{"compound": "In-substituted BaTiO3 perovskite (2 In replacing Ti, 1 O vacancy, 8-f.u. cell)", "system": "lowest-energy config. found, stress = 0, SG P1, pseudocubic a ≤ b ≤ c", "method": "r2SCAN+rVV10", "remark": "not checked against measurements; includes local shifts around the defects", "mean polar displacement Δ_Ti along a [angstrom]": 0.099, "mean polar displacement Δ_Ti along b [angstrom]": 0.098, "average polar displacement of Ti along c [angstrom]": 0.042, "ionic contribution to the polarization based on formal charges [μC/cm²]": 14.3}
{"compound": "Sb-substituted TiO2 (rutile phase, 4 Sb replacing Ti, 1 Ti vacancy, 12 f.u. cell)", "system": "lowest arrangement found, stress-free, space group Pmm2, the ideal rutile cell's axes a ≤ b", "method": "GGA-PBEsol", "remark": "not checked against measurements; the rutile cell can't hold a distortion that may lower it; its symmetry isn't settled; undoped rutile TiO2 comes out much too soft; includes local shifts around the defects", "mean polar displacement Δ_Ti along a [angstrom]": 0.000, "mean polar displacement Δ_Ti along b [angstrom]": 0.000, "average polar displacement of Ti along c [angstrom]": 0.056}
{"compound": "rutile-phase TiO2 containing 1 La in place of Ti and 1 Cl in place of O per 16 formula units", "system": "lowest-energy config. found, stress = 0, SG Cm, ideal rutile axes, a ≤ b", "method": "r2SCAN+rVV10", "remark": "not checked against measurements; the rutile cell can't hold a distortion that may lower it; functionals disagree on whether it's polar; its symmetry isn't settled; undoped rutile TiO2 comes out much too soft; includes local shifts around the defects", "mean polar displacement Δ_Ti along a [angstrom]": 0.094, "mean polar displacement Δ_Ti along b [angstrom]": 0.094, "average polar displacement of Ti along c [angstrom]": 0.014}
{"compound": "anatase-phase TiO2 with 2 Y substituted for Ti and 1 O atom removed in a cell of 24 formula units", "system": "most stable configuration found, fully relaxed, Pm symmetry, ideal anatase axes, a ≤ b", "method": "r2SCAN+rVV10", "remark": "not checked against measurements; includes local shifts around the defects", "mean polar displacement Δ_Ti along a [angstrom]": 0.000, "mean polar displacement Δ_Ti along b [angstrom]": 0.011, "average polar displacement of Ti along c [angstrom]": 0.003}
{"compound": "perovskite cell of 8 BaTiO3 units with co-substitution of 2 Ba by Sr and 2 Ti by Hf", "system": "stress-free SQS, one configuration, sp. gr. Cm, pseudocubic c ≥ b ≥ a", "method": "GGA-PBEsol", "remark": "not checked against measurements; includes local shifts around the defects", "mean polar displacement Δ_Ti along a [angstrom]": 0.064, "mean polar displacement Δ_Ti along b [angstrom]": 0.064, "average polar displacement of Ti along c [angstrom]": 0.170}
{"compound": "anatase-phase TiO2 with 2 Ga substituted for Ti and 1 O atom removed in a cell of 24 formula units", "system": "most stable configuration found, fully relaxed, Pm symmetry, ideal anatase axes, a ≤ b", "method": "DFT-LDA", "remark": "not checked against measurements; an anion lies between two sites, so this means little; includes local shifts around the defects", "mean polar displacement Δ_Ti along a [angstrom]": 0.000, "mean polar displacement Δ_Ti along b [angstrom]": 0.025, "average polar displacement of Ti along c [angstrom]": 0.017, "ionic contribution to the polarization based on formal charges [μC/cm²]": 5.6}
{"compound": "Bi-substituted CaTiO3 perovskite (2 Bi replacing Ca, 1 Ca vacancy, 8-f.u. cell)", "system": "lowest-energy configuration found, zero stress, space group Pm, pseudocubic axes with a ≤ b ≤ c", "method": "r2SCAN+rVV10", "remark": "not checked against measurements; the perovskite cell's tilts and polarity may come from its cation order; includes local shifts around the defects", "mean polar displacement Δ_Ti along a [angstrom]": 0.000, "mean polar displacement Δ_Ti along b [angstrom]": 0.021, "average polar displacement of Ti along c [angstrom]": 0.091}
{"compound": "TiO2:Lu,H (rutile, 1 Lu_Ti + 1 H_i in 16 f.u.)", "system": "energetically most favorable arrangement found, stress-free (P1), referred to the ideal rutile cell with a ≤ b", "method": "r2SCAN+rVV10", "remark": "not checked against measurements; the rutile cell can't hold a distortion that may lower it; undoped rutile TiO2 comes out much too soft; includes local shifts around the defects", "mean polar displacement Δ_Ti along a [angstrom]": 0.021, "mean polar displacement Δ_Ti along b [angstrom]": 0.012, "average polar displacement of Ti along c [angstrom]": 0.021}
{"compound": "perovskite BaTiO3 with 1 Pb for Ba in 8 formula units", "system": "stress-free, space group R3m, pseudocubic axes a ≤ b ≤ c", "method": "r2SCAN+rVV10", "remark": "not checked against measurements; includes local shifts around the defects", "mean polar displacement Δ_Ti along a [angstrom]": 0.109, "mean polar displacement Δ_Ti along b [angstrom]": 0.109, "average polar displacement of Ti along c [angstrom]": 0.109}